MgHf₃N₄ (space group No. 139)
functional: r2SCAN meta-GGA
density: 11.34 g cm⁻³
E_hull (compound itself excluded from the hull): 15 meV atom⁻¹
cohesive energy: 6.81 eV atom⁻¹
total DOS at the Fermi energy: 0.20 per eV per atom

Mg₂NbN₃ (space group No. 15)
functional: G0W0 from r²SCAN (with r²SCAN's spin-orbit coupling added)
calculated G0W0+SOC direct band gap: 3.24 eV
calculated offset of the smallest direct gap above the band gap in G0W0 with SOC: 0.66 eV